| Crystal | Symmetry | System | Functional | Remark | Result |
|---|---|---|---|---|---|
| 3C-SiC | F-43m | vacancy of C next to a vacancy of C, 3C polytype, charge +1, spin 1/2, about Cs symmetry, nucleus: C with 4 Si at 1.87 to 1.90 Å, 1.87 Å from the atom with the most spin, mean of 2 alike, the lower in isotropic coupling's size of 2 such | hybrid DFT (HSE06) | - | isotropic ¹³C hyperfine coupling constant 11.3 MHz; axial component b of the carbon-13 hyperfine tensor (A∥ = a + 2b) 2.11 MHz; spin density integrated over the atom's Voronoi cell 0.020 electrons; N$_s$↑ − N$_s$↓ in the atom's PAW sphere 0.002 electrons; site-projected net spin of p character (PAW sphere) 0.009 electrons |
| gas-phase negative ion formation via e⁻ + OsH$_3$ → OsH$_2$ + H⁻ | - | - | PBE0-D3(BJ)//ωB97X-D3(BJ) | not checked against measurements | thermochemical threshold at 0 K 2.33 eV |
| the gas-phase abstraction SiH3Cl + H → SiH3 + HCl | - | - | PBE0-D3(BJ)//ωB97X-D3(BJ) | the same calculation in ωB97M-V missed its lab check on activation energies; a lower saddle may exist | activation enthalpy at 298 K relative to the separated reactants on the doublet surface 60.7 kJ/mol |
| P42/nmc Ge:ZrO$_2$ (12.5% Ge on the cation sublattice, dopants filling adjacent (100) cation planes in sequence, indexed in the polar-phase cell) | - | stress-free, Zr28Ge4O64 cell | r2SCAN+rVV10 | this method missed its lab check; the tetragonal cell is distorted, and is tetragonal only on average | average low-frequency dielectric constant at constant strain 34.9; smallest principal component of the clamped static dielectric tensor 20.4; intermediate principal static κ at fixed strain 41.7; largest principal static ε$_r$ at constant strain 42.7 |
| polar Pca2₁ ZrO$_2$ containing Y on 6.25% of cation sites together with compensating O-site vacancies on 1.56% of O sites | - | (001) film at +2% biaxial strain, one quasi-random Zr30Y2O63 cell, uniform polarization reversal with oxygen crossing the cation planes, through Pbcm | r2SCAN+rVV10 | - | V‡ per cation site 34.09 Å³; computed energy gap (at the transition state) 3.37 eV |
| amorphous SiO2 with 4.1 OH per nm² | - | reaction [C2H3O2]* + WF6 → F* + [C2H3O2]WF5 at a full inhibitor layer of acetic acid (bound by AcOH + OH* → C2H3O2* + H2O; 3.4 per nm²), 1.45 nm² cell | r2SCAN+rVV10 | an unconfirmed saddle; one patch of a glass that a learned potential made; the slab has a lower form | net Bader charge of the reacting Si atom at the TS 3.35 e; net Bader charge of the reacting O atom at the TS -1.31 e; net Bader charge of the reacting W atom at the TS 3.42 e; net Bader charge of the reacting F atom at the TS -0.77 e |
| F$_2$/Rh(111), clean surface | - | coverage 1.01 per nm², reacted: split into 2 × F (on Rh), 1 F-F bond opened | r2SCAN+rVV10 | this method missed its lab check | reactive adsorption energy from the gas (negative if exothermic) -5.72 eV |
| Ti$_3$Pt$_5$ | Ibam | r2SCAN structure, axes a < c < b | r2SCAN+SOC + Boltzmann transport with a constant relaxation time | the same calculation in r2SCAN missed its lab check on Hall coefficients for a constant mean free path | ordinary R$_H$ (B ∥ a, B → 0, 295 K) 3.59 ×10⁻¹⁰ m³/C; low-field ordinary Hall constant at 295 K for a field applied along the b direction (positive if hole-like) -1.36 ×10⁻¹⁰ m³/C; low-field ordinary Hall coefficient R$_H$ at 295 K for B ∥ c 6.53 ×10⁻¹⁰ m³/C; 295 K ordinary Hall coeff. (low field, avg. over directions, − for electrons, + for holes) 2.92 ×10⁻¹⁰ m³/C |
| the gas-phase dissociation Mg(O2CH)2 → Mg(O2CH) + O2CH | - | - | PBE0-D3(BJ)//ωB97X-D3(BJ) | not checked against measurements | bond dissociation energy D_0 5.36 eV |
| the gas-phase dissociative ionization e⁻ + Si(NH2)(OMe)3 → Si(OMe)3⁺ + NH2 + 2 e⁻ | - | - | ωB97M-V//ωB97X-D3(BJ) | not checked against measurements | thermochemical threshold at 0 K 10.97 eV |
| melt-quenched amorphous InGaZnO$_4$ (quench rate 3 K/ps) | - | O atom (bonded to 3 In and 1 Ga; to 3 In without the defect; 3.46 Å from the defect) at an O vacancy (charge 0; the missing O was bonded to 1 In, 1 Ga and 2 Zn; nearest metals In at 1.5 Å, Ga at 1.8 Å, Zn at 2.2 Å, Zn at 2.7 Å and Ga at 3.5 Å) | HSE06 on r2SCAN geometries | such values missed their lab check; a learned potential made the glass; includes a lasting rearrangement of the glass | ¹⁷O NMR quadrupolar coupling parameter C_Q 1.73 MHz |
| gaseous WF4Cl | - | name: chlorotetrafluorotungsten | ωB97M-V without VV10//ωB97X-D3(BJ) | - | electric dipole moment 0.08 D |
| AlN(10$\bar{1}$0) fully covered with Al–NH$_2$ and N–H groups (one adsorbate per top-layer Al or N) | - | band of the wag of NH2 bonded to Al (3 modes per cell) at the reacting site after the step N-H* + MoO2Cl2 → N-MoO2Cl* + HCl, 0.9 nm² cell | rev-vdW-DF2 | the product may have lower forms; less sure, as it couples to atoms that were held | harmonic vibrational frequency (intensity-weighted average) 655 cm^-1 |
| Al2La | Fd-3m | 0.2 at.% excess Al | PBEsol + dilute-defect thermodynamics | the same calculation in r2SCAN missed its lab check on diffusion in compounds | effective activation energy for Al vacancy-mediated diffusion at 300 °C (formation + migration) 2.83 eV; effective activation energy for La vacancy-mediated diffusion at 300 °C (formation + migration) 1.18 eV; effective activation energy for diffusion via the Al antisite-vacancy pair at 300 °C (formation + migration) 1.77 eV; effective activation energy for diffusion via the La antisite-vacancy pair at 300 °C (formation + migration) 6.27 eV; Q$_{eff}$ for diffusion via divacancies at 300 °C, E$_f$ + E$_m$ 3.08 eV; effective activation energy for diffusion via the Al interstitial at 300 °C (formation + migration) 2.93 eV |
| Ru(0001), with a quarter layer of O in hcp hollows (2×2) | - | surface Ru atom (bonded to 9 Ru, and to C of the adsorbate; 1.2 Å below the adsorbate-free surface's top heavy atom; one of 2 alike) beside reacted GaMe3 (split into CH3Ga (on Ru) and 2 × CH3 (on Ru)), coverage 0.99 per nm² | RPBE ΔSCF on r2SCAN+rVV10 geometries | its lab check passed, but had no case like this; other products may be lower | ruthenium 3d5/2 electron binding energy below the Fermi level after calibration against a single experimental peak 279.65 eV; Ru 3d5/2 chemical shift referenced to the substrate's own Ru 3d5/2 line -0.34 eV |
| clean Mo(110) surface | - | inhibitor layer of benzotriazole (bound by benzotriazole → C6H5N3*), 1.54 nm² cell | r2SCAN+rVV10 | this method missed its lab check on layers' densities and losses; sensitive to the site | saturation uptake per unit area, until sites run out or further molecules gain over 2.2 eV less than the first 2.0 molecules per nm² |